Relaxed structures from a DFT study of Mo substituting for W at the coincidence interface of tetragonal WSi2(110) with Ti-terminated TiN(111)

They can include metastable forms and reference structures, such as a clean host or a free molecule. Learned potentials proposed many of the starting structures, and made any amorphous part.

A slab (MoN27Si48Ti36W23, net moment 5.4 μB), relaxed in r2SCAN with the first 30 atoms held:
135
Lattice="9.0291 0 0 4.4596 7.8509 0 0 0 33.88" pbc="T T F"
N 1.391 0.818 12.52
N 4.408 0.818 12.522
N 7.414 0.821 12.527
N 2.881 3.44 12.522
N 5.901 3.442 12.517
N 8.901 3.417 12.461
N 4.369 6.053 12.527
N 7.361 6.063 12.461
N 10.404 6.063 12.454
Ti 8.886 5.18 13.422
Ti 10.402 2.576 13.632
Ti 7.371 7.783 13.632
Ti 4.413 2.576 13.725
Ti 7.414 2.59 13.675
Ti 5.907 5.179 13.675
Ti 11.871 5.183 13.668
Ti 10.363 7.774 13.668
Ti 13.374 7.792 13.751
Si 8.937 2.497 15.885
Si 11.16 3.834 15.91
Si 6.61 3.855 15.916
Si 6.579 6.549 15.885
Si 11.193 6.523 15.89
Si 8.839 7.822 15.91
W 6.65 1.259 16.034
W 4.373 5.172 16.034
W 8.887 5.18 15.976
W 2.151 1.26 16.056
Si 4.372 2.553 16.194
Si 13.402 7.808 16.215
Ti 4.402 2.57 6.504
Ti 7.403 2.568 6.503
Ti 10.422 2.564 6.503
Ti 5.883 5.18 6.503
Ti 8.898 5.187 6.504
Ti 11.906 5.184 6.503
Ti 7.371 7.807 6.503
Ti 10.382 7.803 6.503
Ti 13.393 7.803 6.501
N 2.9 1.696 7.611
N 5.909 1.694 7.612
N 8.916 1.693 7.608
N 4.384 4.313 7.612
N 7.394 4.311 7.606
N 10.406 4.31 7.605
N 5.869 6.928 7.608
N 8.88 6.931 7.605
N 11.895 6.931 7.609
Ti 1.398 0.821 8.82
Ti 4.408 0.823 8.82
Ti 7.418 0.823 8.826
Ti 2.886 3.438 8.82
Ti 5.894 3.438 8.819
Ti 8.904 3.436 8.802
Ti 4.372 6.055 8.826
Ti 7.379 6.057 8.802
Ti 10.393 6.057 8.802
N 8.891 5.183 10.043
N 4.398 2.567 10.084
N 7.403 2.555 10.064
N 10.416 2.555 10.064
N 5.871 5.187 10.064
N 11.913 5.187 10.065
N 7.36 7.807 10.064
N 10.388 7.808 10.065
N 13.386 7.799 10.071
Ti 2.906 1.699 11.334
Ti 5.899 1.695 11.348
Ti 8.918 1.697 11.312
Ti 4.381 4.303 11.348
Ti 7.372 4.299 11.268
Ti 10.421 4.304 11.27
Ti 5.874 6.928 11.312
Ti 8.883 6.947 11.27
Ti 11.88 6.923 11.316
Si 5.532 0.597 18.247
Si 7.78 1.913 18.246
W 10.026 3.22 18.249
Si 3.245 4.527 18.247
Si 7.77 4.53 18.207
Si 5.499 5.832 18.246
Si 10.005 5.831 18.203
W 7.745 7.139 18.249
Si 1.035 0.61 18.313
Si 3.252 1.9 18.305
W 5.529 3.226 18.28
W 12.244 7.134 18.283
W 2.142 1.254 20.542
W 6.656 1.254 20.53
Si 4.4 2.569 20.546
Si 8.909 2.573 20.527
Si 6.639 3.872 20.54
Si 11.142 3.871 20.524
W 4.372 5.179 20.53
W 8.887 5.18 20.523
Si 6.631 6.488 20.527
Si 11.133 6.487 20.542
Si 8.863 7.787 20.524
Si 13.373 7.791 20.545
Si 1.022 0.602 22.815
Si 5.536 0.603 22.806
Si 3.262 1.906 22.816
Si 7.777 1.906 22.807
W 5.516 3.218 22.795
W 10.028 3.217 22.791
Si 3.251 4.527 22.806
Si 7.769 4.529 22.804
Si 5.492 5.832 22.807
Si 10.003 5.83 22.805
W 7.744 7.142 22.791
W 12.257 7.141 22.795
Mo 2.142 1.254 25.038
W 6.656 1.254 25.045
W 4.372 5.18 25.045
W 8.886 5.18 25.044
Si 4.398 2.567 25.095
Si 8.916 2.566 25.093
Si 6.633 3.868 25.095
Si 11.145 3.863 25.093
Si 6.628 6.496 25.093
Si 11.14 6.491 25.095
Si 8.857 7.794 25.093
Si 13.374 7.792 25.095
W 5.514 3.217 27.224
W 10.03 3.215 27.224
W 7.743 7.144 27.224
W 12.258 7.142 27.224
Si 1.054 0.621 27.368
Si 5.568 0.622 27.382
Si 3.23 1.888 27.368
Si 7.744 1.887 27.382
Si 3.284 4.546 27.382
Si 7.8 4.548 27.378
Si 5.459 5.813 27.382
Si 9.973 5.812 27.378

A slab (MoN27Si48Ti36W23, net moment 1.6 μB), relaxed in r2SCAN with the first 30 atoms held:
135
Lattice="9.0291 0 0 4.4596 7.8509 0 0 0 33.88" pbc="T T F"
N 1.391 0.818 12.52
N 4.408 0.818 12.522
N 7.414 0.821 12.527
N 2.881 3.44 12.522
N 5.901 3.442 12.517
N 8.901 3.417 12.461
N 4.369 6.053 12.527
N 7.361 6.063 12.461
N 10.404 6.063 12.454
Ti 8.886 5.18 13.422
Ti 10.402 2.576 13.632
Ti 7.371 7.783 13.632
Ti 4.413 2.576 13.725
Ti 7.414 2.59 13.675
Ti 5.907 5.179 13.675
Ti 11.871 5.183 13.668
Ti 10.363 7.774 13.668
Ti 13.374 7.792 13.751
Si 8.937 2.497 15.885
Si 11.16 3.834 15.91
Si 6.61 3.855 15.916
Si 6.579 6.549 15.885
Si 11.193 6.523 15.89
Si 8.839 7.822 15.91
W 6.65 1.259 16.034
W 4.373 5.172 16.034
W 8.887 5.18 15.976
W 2.151 1.26 16.056
Si 4.372 2.553 16.194
Si 13.402 7.808 16.215
Mo 4.625 0.996 4.587
Ti 2.992 0.002 6.481
Ti 5.855 0.007 6.507
Ti 4.408 2.486 6.517
Ti 7.373 2.546 6.468
Ti 10.431 2.554 6.482
Ti 5.885 5.183 6.491
Ti 8.889 5.198 6.485
Ti 11.908 5.183 6.495
Ti 13.391 7.805 6.488
N 2.89 1.689 7.647
N 8.915 1.697 7.582
N 4.389 4.34 7.597
N 7.395 4.305 7.58
N 10.401 4.308 7.58
N 5.859 6.926 7.58
N 8.873 6.926 7.637
N 11.918 6.922 7.592
N 5.912 1.697 7.676
Ti 1.387 0.811 8.807
Ti 7.434 0.815 8.821
Ti 8.902 3.435 8.785
Ti 2.884 3.452 8.813
Ti 5.897 3.458 8.818
Ti 4.376 6.06 8.82
Ti 7.364 6.054 8.789
Ti 10.404 6.051 8.793
Ti 4.403 0.817 8.889
N 8.891 5.182 10.035
N 4.397 2.575 10.09
N 7.405 2.556 10.058
N 10.415 2.555 10.055
N 5.872 5.188 10.063
N 11.913 5.188 10.06
N 7.351 7.803 10.068
N 10.395 7.803 10.07
N 13.387 7.8 10.072
Ti 2.902 1.702 11.338
Ti 8.919 1.699 11.308
Ti 4.38 4.301 11.344
Ti 7.375 4.298 11.265
Ti 10.42 4.303 11.266
Ti 5.877 6.93 11.303
Ti 8.883 6.941 11.271
Ti 11.877 6.923 11.31
Ti 5.902 1.697 11.351
Si 5.533 0.597 18.247
Si 7.779 1.912 18.247
W 10.026 3.219 18.25
Si 3.245 4.527 18.248
Si 7.77 4.53 18.205
Si 5.498 5.831 18.247
Si 10.004 5.83 18.205
W 7.745 7.14 18.249
Si 1.035 0.61 18.314
Si 3.251 1.9 18.304
W 5.529 3.227 18.279
W 12.244 7.133 18.279
W 6.659 1.248 20.523
W 2.143 1.256 20.545
Si 4.403 2.57 20.547
Si 8.908 2.573 20.525
Si 6.637 3.87 20.542
Si 11.14 3.871 20.521
W 4.368 5.185 20.528
W 8.885 5.18 20.526
Si 6.631 6.488 20.523
Si 11.133 6.488 20.544
Si 8.862 7.788 20.522
Si 13.371 7.79 20.547
Si 1.022 0.608 22.807
Si 5.54 0.61 22.804
Si 3.273 1.914 22.831
Si 7.767 1.907 22.804
W 5.521 3.208 22.774
W 10.02 3.216 22.792
Si 3.253 4.517 22.798
Si 7.758 4.524 22.822
Si 5.5 5.824 22.799
Si 9.995 5.831 22.799
W 7.747 7.15 22.792
W 12.255 7.144 22.81
W 4.38 5.164 25.006
W 6.661 1.244 25.084
W 2.153 1.278 25.061
Si 8.872 2.561 25.073
Si 11.115 3.864 25.077
W 8.859 5.181 25.059
Si 6.643 6.516 25.077
Si 11.149 6.459 25.085
Si 8.885 7.823 25.073
Si 13.399 7.768 25.087
Si 4.435 2.592 25.157
Si 6.591 3.847 25.155
W 9.878 3.189 27.209
W 12.372 6.945 27.201
W 7.842 7.258 27.209
Si 3.244 4.389 27.279
Si 5.615 5.769 27.279
Si 5.741 0.468 27.418
Si 1.069 0.561 27.364
Si 7.791 1.662 27.418
Si 3.11 1.959 27.411
Si 7.794 4.685 27.41
Si 10.018 5.769 27.364
